Simulation summary

| Crystal | Symmetry | Functional | Remark | Result |
|---|---|---|---|---|
| rhombohedral KHI<sub>2</sub> | R-3m | r2SCAN+D3(BJ) | - | hole effective mass (harmonic mean over directions) 0.962 m0 |
| monoclinic Ca<sub>2</sub>Zn<sub>2</sub>S<sub>3</sub>Se | Pm | GGA-PBEsol | - | hole effective mass (harmonic mean over directions) 0.539 m0; arithmetic mean of the Voigt and Reuss shear moduli 14.77 GPa; modulus of elasticity (Hill average) 40.51 GPa; Poisson's ratio from the Hill-averaged bulk and shear moduli 0.372; polycrystalline longitudinal sound velocity 4.642 km/s |
| hexagonal LuAuO<sub>2</sub> | P6<sub>3</sub>/mmc | r²SCAN | - | hole effective mass (harmonic mean over directions) 0.709 m0 |
| rhombohedral MgY<sub>2</sub>GeO<sub>6</sub> | R-3 | BLYP | doubtful | hole effective mass (harmonic mean over directions) 1.155 m0 |
| Cu2Ga2SeTe3 | C2 | GGA-PBEsol | doubtful: the gap is so narrow that the bands may be inverted | hole effective mass (harmonic mean over directions) 0.108 m0 |
| triclinic AlGaP<sub>2</sub>Te<sub>6</sub>Se<sub>2</sub> | P1 | LDA | - | hole effective mass (harmonic mean over directions) 0.617 m0 |
| hexagonal KCuS | P-6m2 | LDA | - | hole effective mass (harmonic mean over directions) 0.386 m0; arithmetic mean of the Voigt and Reuss shear moduli 32.43 GPa; modulus of elasticity (Hill average) 81.36 GPa; elastic constant C<sub>11</sub> 142.4 GPa; elastic constant C<sub>12</sub> 56.07 GPa |
| hexagonal NaIBr<sub>2</sub> | P6<sub>3</sub>/mmc | r²SCAN | - | hole effective mass (harmonic mean over directions) 1.454 m0 |
| rhombohedral CsClF<sub>2</sub> | R-3m | MS1 | doubtful | hole effective mass (harmonic mean over directions) 4.691 m0 |
| rhombohedral Rb<sub>4</sub>CdP<sub>2</sub> | R-3m | r2SCAN+SOC | - | hole effective mass (harmonic mean over directions) 2.168 m0 |
| tetragonal K<sub>4</sub>Na<sub>3</sub>AgO<sub>4</sub> | I-42m | r²SCAN | doubtful | hole effective mass (harmonic mean over directions) 2.996 m0 |
| tetragonal KNaTiWN<sub>4</sub> | I-4 | r²SCAN | - | hole effective mass (harmonic mean over directions) 1.289 m0; highest Gamma-point phonon wavenumber of the calculated cell 1018 cm⁻¹; mixing energy relative to K<sub>2</sub>TiWN<sub>4</sub> and Na<sub>2</sub>TiWN<sub>4</sub> in the I-4 structure 22.90 meV atom⁻¹ |